Simulation summary

crystal; case; theory; remark; result
hydroxylated monoclinic ZrO2(001), with 7.5 bridging OH per nm²; "C atom (in C4H10Al; bonded to 3 H and C; one of 2 alike) of the adsorbed product of the step O-H* + AlEt3 → O-AlEt2* + C2H6, coverage 0.93 per nm²"; r2SCAN ΔSCF on r2SCAN+rVV10 geometries; "its lab check passed, but had no case like this; the product may have lower forms"; C 1s BE (vs. E_vac of the adsorbate-free surface, one-point calibration to experiment) 289.18 eV
Ir(111) surface with a 1/4 ML (2×2) oxygen overlayer in fcc hollow sites; "C atom (bonded to 3 H and N; C-N 1.45 Å) of intact adsorbed AlH3(NMe3), θ = 0.98 nm⁻²"; r2SCAN ΔSCF on r2SCAN+rVV10 geometries; "its lab check passed, but had no case like this; at best metastable, as a reacted form is lower"; C 1s core-level binding energy relative to EF (calibrated against one experimental peak) 284.33 eV
hydroxylated α-Al2O3(0001), with 15.3 bridging OH per nm²; "C atom (in a molecule with no bond to the surface; bonded to 2 H, C and Ru; one of 2 alike) of intact adsorbed (2,4-dimethylpentadienyl)(ethylcyclopentadienyl)ruthenium, coverage 0.73 per nm²"; r2SCAN ΔSCF on r2SCAN+rVV10 geometries; its lab check passed, but had no case like this; C 1s BE (vs. E_vac of the adsorbate-free surface, one-point calibration to experiment) 288.00 eV
Ru(0001) surface with a monolayer of hydrogen adsorbed at fcc hollow sites; "C atom (bonded to 3 H and N; one of 6 alike) of intact adsorbed Al(NMe2)3, θ = 0.99 nm⁻²"; r2SCAN ΔSCF on r2SCAN+rVV10 geometries; "its lab check passed, but had no case like this; a bond of the surface opens"; C 1s core-level binding energy relative to EF (calibrated against one experimental peak) 284.92 eV
bare 4H-SiC(11-20); "C atom (in CH3; bonded to 3 H, and to Si of the surface) of reacted SiMe3(NMe2) (split into C4H12NSi (on C and Si) and CH3 (on Si)), coverage 0.93 per nm²"; PBEsol ΔSCF on r2SCAN+rVV10 geometries; "its lab check passed, but had no case like this; other products may be lower"; "C 1s BE (vs. E_vac of the adsorbate-free surface, one-point calibration to experiment) 288.86 eV; XPS chemical shift of C 1s from the substrate component 0.76 eV"
clean Cu(100); "C atom (bonded to 2 H and 2 C; one of 2 alike) of intact adsorbed Ru(EtCp)2, θ = 0.99 nm⁻²"; PBEsol ΔSCF on r2SCAN+rVV10 geometries; "its lab check passed, but had no case like this; partly dissociated, with a bond stretched by over 18%"; C 1s core-level binding energy relative to EF (calibrated against one experimental peak) 285.06 eV
bare Ge(100) in the p(2×2) buckled-dimer reconstruction; "C atom (in C4H10AlO; bonded to 3 H and C; one of 2 alike) of the adsorbed product of the step AlMe2(OiPr) → AlMe(OiPr)* + Me*, θ = 0.78 nm⁻²"; HSE06 ΔSCF on r2SCAN+rVV10 geometries; "its lab check passed, but had no case like this; the product may have lower forms"; C 1s BE (vs. E_vac of the adsorbate-free surface, one-point calibration to experiment) 289.92 eV
hydroxylated MgO(111) surface with 13.1 bridging OH groups per nm²; "C atom (in C5H5MgO3; bonded to H and 2 C; C-C 1.36 to 1.50 Å) of the adsorbed product of the step O-Mg(C5H5)* + O3 → O-Mg(C5H5O3)* (earlier: MgCp2 binds at O-H and loses Cp as CpH), θ = 1.09 nm⁻²"; HSE06 ΔSCF on r2SCAN+rVV10 geometries; "its lab check passed, but had no case like this; the product may have lower forms"; C 1s BE (vs. E_vac of the adsorbate-free surface, one-point calibration to experiment) 286.92 eV